DFT results

According to PBE, o-P₂O₅ has a CBM effective mass of 0.61 m_e.

According to GFN1-xTB (tight binding), 21R-SiC (+2% (0001) biaxial strain) has a CBM effective mass of 0.60 m_e. Measurements on unstrained SiC (phase not stated) find an electron mass of 0.6 m_e.

At the PBEsol level, cubic LaAlO3 in Pm-3m (+3.38% shear strain between [001] and [110]) shows a CBM effective mass of 0.52 m_e.

According to PBE, ordered Ge₀.₅Si₀.₅C in P-4m2, tetragonal (-1.5% (001) biaxial strain) has a CBM effective mass of 0.31 m_e.

At the LDA level, Sn₃ZrC₄ in P-43m, cubic shows a CBM effective mass of 0.39 m_e.

At the PBEsol level, SnHfTe₄ in I-4, tetragonal (remark: doubtful: the gap is so narrow that the bands may be inverted) shows a CBM effective mass of 0.62 m_e.

At the RPBE level, LiNa₂S₃ in Amm2, orthorhombic (+1% (001) biaxial strain) shows a CBM effective mass of 0.36 m_e.

At the PBEsol level, Cs4HfZrI12 in R-3m (remark: doubtful) shows a CBM effective mass of 1.10 m_e.

According to LDA, InGaAl2P4 in R3m (-1.5% uniaxial strain along [0001]) (remark: doubtful) has a CBM effective mass of 0.16 m_e.

At the r2SCAN level, CaMgBiF in P4/nmm (remark: doubtful) shows a CBM effective mass of 0.24 m_e.

At the LDA level, pyrochlore Zr₂La₂O₇ (-1.6% uniaxial deformation along [001]) shows a CBM effective mass of 0.87 m_e.

At the PBE+U level, ordered Ba₀.₅Sr₀.₅HfO₃ in Imm2, orthorhombic shows a CBM effective mass of 0.57 m_e.

At the SCAN level, tetragonal CaCl₂ (under 1.5 GPa pressure) shows a CBM effective mass of 0.84 m_e.

At the LDA level, AlB3As4 in P-43m (-1.5% biaxial strain in the (001) plane) shows a CBM effective mass of 0.32 m_e.

At the PBE+D3(BJ)-ATM level, ordered AlP₀.₅As₀.₅ in P3m1, trigonal shows a CBM effective mass of 0.37 m_e.

According to r2SCAN, ordered ZnIn₀.₅Al₁.₅O₄ in R-3m, rhombohedral has a CBM effective mass of 0.33 m_e.

At the r2SCAN level, ZrCuSiAs-type LaMnAsO in P4/nmm (at 4 GPa) (remark: doubtful) shows a CBM effective mass of 3.93 m_e.

According to rev-vdW-DF2, ordered InCl₀.₅I₀.₅ in Amm2, orthorhombic (+0.75% uniaxial deformation along [010]) has a CBM effective mass of 0.27 m_e.

At the PBE+D3(BJ)-ATM level, rutile GeO₂ in P4₂/mnm, tetragonal (+1% biaxial strain in (001), no Poisson relaxation) shows a CBM effective mass of 0.21 m_e.

According to LDA, Al2TeSe in R3m has a CBM effective mass of 0.34 m_e.

At the rVV10 level, Al₂B₂N₃As in Pmm2, orthorhombic (under 6 GPa pressure) shows a CBM effective mass of 0.20 m_e.

According to optB88-vdW, ordered In₀.₅Al₀.₅P in P3m1, trigonal has a CBM effective mass of 0.39 m_e.

According to r2SCAN+D3(BJ)-ATM, NbSe2Br2 in C2/m (+3.6% biaxial strain in the (001) plane, other dimensions held) has a CBM effective mass of 0.65 m_e.

At the LDA level, Ge₂In₂O₅ in P-3m1, trigonal (remark: doubtful: the gap is so narrow that the bands may be inverted) shows a CBM effective mass of 0.15 m_e.